DFT results

## NaBaAgSnSe$_{4}$ (I$\bar{4}$)
hybrid DFT (HSE06) results
calculated band gap E$_{g}$: 1.70 eV

## InSeO3F (P21/m)
r2SCAN+rVV10 results
formation enthalpy: -1.59 eV/atom

## Bi$_{2}$O$_{2}$Te (I4/mmm), under biaxial strain of +1.6% in the (001) plane, other dimensions fixed
MACE-MPA-0 (machine-learned potential) results
frequency of the lowest Γ-point optical mode (negative values denote imaginary frequencies): -26.39 1/cm

## Rb$_{4}$KH$_{5}$ (R$\bar{3}$m)
BEEF-vdW results
shear modulus (VRH average): 8.88 GPa
E$_{VRH}$: 21.21 GPa
elastic stiffness constant C$_{11}$: 22.99 GPa
elastic stiffness constant C$_{12}$: 5.60 GPa
elastic stiffness constant C$_{13}$: 5.99 GPa

## Cu2Tl2Se3S (C2), at 4 GPa
DFT-PBEsol results
frequency of the lowest Γ-point optical mode (negative values denote imaginary frequencies): 39.96 1/cm

## Sr$_{5}$EuMg$_{2}$Ag$_{4}$ (I4/mmm)
SevenNet-l3i5 (machine-learned potential) results
remark: without LO-TO splitting
highest phonon wavenumber at q = 0 (without LO–TO splitting): 144 1/cm

## Sr$_{3}$Zn$_{3}$Bi$_{2}$AsH$_{3}$ (R3)
DFT (r2SCAN) results
formation enthalpy: -0.69 eV/atom

## Mg$_{2}$Zn$_{2}$S$_{3}$Te (Amm2), -3.6% uniaxial deformation along [010]
optB86b-vdW results
calculated lowest direct band-gap energy E$_{dir}$: 1.081 eV